DFT results

Sc$_2$PdAg in P4/mmm
functional: HSE06
density of states N(E) averaged over approximately E$_F$ ± 0.4 eV: 0.569 states/eV per atom

Sc$_4$Ir$_3$Ag in R-3m
functional: r²SCAN+SOC
density of states N(E) averaged over approximately E$_F$ ± 0.4 eV: 0.445 states/eV per atom

Lu$_5$Tl$_3$ in P6$_3$/mcm, neutral Tl vacancy defect (VTl), 32-atom simulation cell
functional: HSE06
density of states N(E) averaged over approximately E$_F$ ± 0.4 eV: 0.634 states/eV per atom

Ca$_6$Mg$_2$O in Fm-3m, substitutional N on the O site (NO), 1/4 substitution
functional: r²SCAN
density of states N(E) averaged over approximately E$_F$ ± 0.4 eV: 0.745 states/eV per atom

MgCoNi$_2$N in P2/m, substitutional C on the N site (CN), 1/6 substitution
functional: PBEsol
density of states N(E) averaged over approximately E$_F$ ± 0.4 eV: 0.687 states/eV per atom
DOS spin polarization near E$_F$: -10.55 %
total spin magnetic moment of the cell: 7.286 μ_B
maximum local spin moment: 0.985 μ_B

TiTa$_3$Co$_8$ in P-4m2, substitutional vanadium on the Ta site (next to 12 Co and 4 Ta), 1/6 substitution
functional: PBEsol
density of states N(E) averaged over approximately E$_F$ ± 0.4 eV: 1.445 states/eV per atom
DOS spin polarization near E$_F$: -8.57 %
total spin magnetic moment of the cell: 5.067 μ_B
maximum local spin moment: 0.379 μ_B

Mg$_8$Au$_2$Cu$_4$AlGa in P2/m
functional: HSE06
density of states N(E) averaged over approximately E$_F$ ± 0.4 eV: 0.252 states/eV per atom

Pt4Mg5Ga in C2/m
functional: SG4
density of states N(E) averaged over approximately E$_F$ ± 0.4 eV: 0.413 states/eV per atom

Ca$_2$Ni$_3$ZnSi$_4$ in C222, substitutional Pd on the Ni site (PdNi) (4-fold site), 1/9 substitution
functional: PBEsol
density of states N(E) averaged over approximately E$_F$ ± 0.4 eV: 0.427 states/eV per atom

Mn2IrRh2PtAlGa in I212121
functional: r²SCAN
density of states N(E) averaged over approximately E$_F$ ± 0.4 eV: 0.219 states/eV per atom
DOS spin polarization near E$_F$: 49.85 %
maximum local spin moment: 3.854 μ_B

MnFe$_7$B$_8$ in Cm
functional: r²SCAN
density of states N(E) averaged over approximately E$_F$ ± 0.4 eV: 0.568 states/eV per atom
DOS spin polarization near E$_F$: -30.99 %
maximum local spin moment: 2.158 μ_B

LaPt$_2$Zn$_4$ in P4$_2$/mnm
functional: r²SCAN
density of states N(E) averaged over approximately E$_F$ ± 0.4 eV: 0.377 states/eV per atom

LaSc$_2$NO$_2$ in P-3m1
functional: PBEsol
density of states N(E) averaged over approximately E$_F$ ± 0.4 eV: 0.263 states/eV per atom

Y2BiO2 in I4/mmm, Mn substituting for Y, 1 in 10
functional: r²SCAN
density of states N(E) averaged over approximately E$_F$ ± 0.4 eV: 0.136 states/eV per atom
DOS spin polarization near E$_F$: 3.46 %
total spin magnetic moment of the cell: 4.023 μ_B

Ag$_5$Al in P4/mmm, neutral Ag vacancy defect (VAg) (site 3 of 3), 24-atom simulation cell
functional: optB86b-vdW
density of states N(E) averaged over approximately E$_F$ ± 0.4 eV: 0.301 states/eV per atom

Zr$_6$SiSb$_2$ in P31m
functional: HSEsol
remark: doubtful: the average over energy may be far from the value at the Fermi level itself, and can even change the other way
density of states N(E) averaged over approximately E$_F$ ± 0.4 eV: 0.396 states/eV per atom